rev-vdW-DF2 on r²SCAN+rVV10 geometries run on one Pt atom on suspended single-layer 1T-HfSe2 with a closest-spaced pair of V_Se, one per face (remark: the same calculation in r2SCAN+rVV10 missed its lab check; may not be converged; the empty opening is metastable) finished: energy relative to the free atom (at the transition state for passing through) = -6.58 eV, energy relative to an adatom on the pristine sheet (at the transition state for passing through) = -1.88 eV
transition-state theory on rev-vdW-DF2//r²SCAN+rVV10 run on otherwise clean silicon(001)-2×1, strained by +3.0% in-plane, reaction SiH2Cl* → SiH2* + Cl* (decomposition of an adsorbed fragment; the group's Cl moves to a surface Si atom that is three or more bonds from its site, and its Si atom bonds to a surface Si atom that is two bonds from its site) at the two atoms of one dimer (Si-SiH2Cl and Si-Cl), A = 2.51 nm² per surface cell (remark: r2SCAN+rVV10 missed its lab check on barriers; a bare dimer is flat rather than buckled in some state; on this stretched face a flat dimer may be lower; the path was followed in a higher electronic state) finished: log10 of the rate constant of crossing the barrier in s⁻¹ (from an intermediate, 400 °C) = 6.6, log10 of the rate constant of crossing the barrier in s⁻¹ (from an intermediate, 600 °C) = 7.8, log10 of the rate constant of crossing the barrier in s⁻¹ (from an intermediate, 800 °C) = 8.6, log10 of the rate constant of crossing the barrier in s⁻¹ (from an intermediate, 1000 °C) = 9.1
ωB97M-V//ωB97X-D3(BJ) run on gas-phase dissociative ionization e⁻ + Ir(allyl)(CO)3 → Ir(CO)3 + allyl⁺ + 2 e⁻ (remark: not checked against measurements) finished: thermochemical threshold energy at 0 K = 10.92 eV
LAK on r²SCAN geometries run on indium zinc oxide (amorphous, 5 In per 1 Zn), In atom (bonded to 6 O; 2.56 Å from the defect) at an O vacancy holding two H (charge +2; as one H on metal and a hydroxyl; the missing O was bonded to 3 In; nearest metals In at 2.1 Å, In at 2.1 Å, In at 2.3 Å, In at 3.4 Å and In at 3.6 Å) (remark: such values missed their lab check, which had only other elements; a learned potential made the glass; includes a lasting rearrangement of the glass) finished: quadrupole coupling C_Q of ¹¹⁵In = -110 MHz